We ran DFT (PBE) on GaAlSb<sub>2</sub> (C2/m, #12) and found that its D(E) averaged from about 0.2 eV below to about 0.2 eV above E<sub>F</sub> is 0.346 states/eV per atom, its Fermi velocity averaged over the Fermi surface is 9.662 10⁵ m/s, its VRH shear modulus G is 28.32 GPa, its Hill Young's modulus E<sub>H</sub> is 71.73 GPa, its Poisson's ratio (Voigt–Reuss–Hill average) is 0.266 and its longitudinal sound velocity v<sub>l</sub> (polycrystalline) is 3.877 km s⁻¹.
We ran optB88-vdW on Sn<sub>3</sub>TeSe<sub>5</sub> (P3m1, #156) and found that its D(E) averaged from about 0.2 eV below to about 0.2 eV above E<sub>F</sub> is 0.195 states/eV per atom.